Computed values

Formula  Symmetry  Case  Method  Remark  Result
Y2Pt6Al(001) surface  C2/m, no. 12  thickness t = 12.0 Å  optB88-vdW  -  work function φ 5.08 eV
NiSeS  P213, no. 198  Co_Ni defect, substituted fraction x = 1/8  r²SCAN+rVV10  doubtful: the average over energy may be far from the value at the Fermi level itself, and can even change the other way  N(E) within ~0.4 eV of E_F 0.674 states/eV per atom
Ir4CuAlGa2  Amm2  -  HSE  -  calculated E_gap 0.00 eV
Ni2AuAgSn4  C2/m, no. 12  -  GGA-PBEsol  -  lowest ω_opt(Γ) (< 0 if imaginary) 57.84 cm-1
Al4HfZr2C6  R-3m, no. 166  neutral Zr_i defect, 52-atom supercell, elemental reference states  PET-MAD-S 1.6 (machine-learned potential)  -  energy of formation 1.87 eV
NbFeNi2  I4/mmm, no. 139  Zr_Nb defect, substituted fraction x = 1/9  r²SCAN+rVV10  -  N(E) within ~0.4 eV of E_F 0.632 states/eV per atom; electron spin polarization in an energy window around E_F -40.66 %; net spin magnetic moment per cell 20.31 μ_B; max. atomic spin moment m_s 2.547 μ_B
Ta10W8CoRu  I4/mmm, no. 139  -  vdW-DF2  -  N(E) within ~0.4 eV of E_F 0.655 states/eV per atom
ScHfSb  P4/nmm, no. 129  In_Sb defect, substituted fraction x = 1/8  r²SCAN+SOC  -  N(E) within ~0.4 eV of E_F 0.714 states/eV per atom
Ga5NPAs3  Imm2, no. 44  -  MACE-MPA-0+D3(BJ) (machine-learned potential)  -  incompressibility 81 GPa
ScPd4Au5  P-1, no. 2  -  r²SCAN  -  volume per atom 16.5 A^3/atom
SbS2  C2/m, no. 12  -  MACE-MPA-0 (machine-learned potential)  doubtful: it includes the strain energy of another functional's geometry  ΔE_f -0.16 eV atom⁻¹
RuIr8  -  (110) film, about 12 Å thick ({100} on the underlying cubic axes), with Co for the outermost Ir  HISS  -  N(E) within ~0.2 eV of E_F 0.368 states/eV per atom; electron spin polarization in an energy window around E_F -14.18 %; max. atomic spin moment m_s 2.530 μ_B
NaTlS3  Cm, no. 8  P_S defect (next to 2 S), substituted fraction x = 1/18  r²SCAN  -  lattice parameter a 8.637 Å; cell parameter along the b axis 7.083 Å; c lattice constant 4.571 Å; mean dopant-site bond length (CN = 2) 2.079 Å; per-atom volume change ΔV/V_0 0.886 %
Ca3Mg4  P63/m, no. 176  neutral Ca_i defect, 28-atom supercell, Mg-rich conditions  PET-OMat-S (machine-learned potential)  -  energy of formation 1.08 eV
ordered Si0.5Ge0.5O2(010) surface  Cmmm, no. 65  thickness t = 6.1 Å  r²SCAN+rVV10  -  E_vac − E_CBM 5.28 eV
NaSr2LaS4  P2/m  neutral Na-on-La antisite, 32-atom cell, from the pure elements  N12  doubtful: it includes the strain energy of another functional's geometry  energy of formation 6.05 eV
SrCaMgPAs  Cmc21, no. 36  neutral V_Sr defect, 60-atom host supercell  r²SCAN  -  mean radial displacement of the defect's first coordination shell (positive outward) -0.004 Å; largest host-atom relaxation distance 0.361 Å
RbGeVCl6(11-20) surface  P312, no. 149  thickness t = 6.5 Å  GGA-PBEsol  -  γ_surf 0.10 J/m^2
Ni2Ge  P-62m  -  GGA-PBEsol  -  volume per atom 11.5 A^3/atom
Rb2CuCl2Br2(001) surface  Cmce, no. 64  thickness t = 10.7 Å  GGA-PBEsol  -  mean nearest-neighbour (NN) spacing 2.603 Å; slab thickness d between the centres of the outermost atoms 10.14 Å; minimum distance between any two atoms 2.230 Å
L12 Au3Cu  -  Al_Au defect, substituted fraction x = 1/24  GGA-PBEsol  -  substitution energy -0.98 eV
Ta4GaTe4Se4  F-43m, no. 216  -  HSE  -  N(E) within ~0.4 eV of E_F 0.551 states/eV per atom
TlSnCl3  R-3  -  MS-PBEl  -  calculated largest energy gap near the Fermi level 3.627 eV; calculated energy gap between occupied and unoccupied states 3.627 eV
Cd2Zn5S7  R3m, no. 160  neutral H_i defect, 42-atom host supercell  HSE  doubtful  net spin magnetic moment per cell 0.500 μ_B; max. atomic spin moment m_s 0.114 μ_B
K2NaIrH6  Fm-3m, no. 225  -  SevenNet-l3i5 (machine-learned potential)  -  lowest ω_opt(Γ) (< 0 if imaginary) 120.7 cm-1
Fe2Co3Pt5  P4/mmm, no. 123  -  r²SCAN  -  net magnetic moment μ 1.44 μB/atom
FeCo8(100) surface  I4/mmm, no. 139  thickness t = 7.4 Å  r²SCAN  -  work function φ 4.44 eV
ordered Mg0.5Cd0.5S(100) surface  Pna21, no. 33  thickness t = 7.1 Å  SCAN  doubtful: it includes the strain energy of another functional's geometry  γ_surf 0.52 J/m^2
CsAgRuBr5Cl  P1, no. 1  -  r²SCAN  doubtful: it includes the strain energy of another functional's geometry  enthalpy of mixing ΔH_mix from the P312 end members CsAgRuCl6 and CsAgRuBr6 -5.597 meV per atom
WMoSe2Te2  -  neutral W-on-Mo antisite in a sheet, 36-atom cell  HSE  -  calculated largest energy gap near the Fermi level 1.592 eV; calculated energy gap between occupied and unoccupied states 1.592 eV
YAlSn2  P4/mmm, no. 123  neutral H_i defect, 32-atom supercell, elemental reference states  GGA-PBEsol  doubtful  energy of formation 0.67 eV
Co4Cu  P-6m2, no. 187  Ag_Cu defect, Ag doping level: 25%  GGA-PBEsol  -  lattice parameter a 2.489 Å; c lattice constant 20.27 Å; mean dopant-site bond length (CN = 12) 2.624 Å; per-atom volume change ΔV/V_0 2.966 %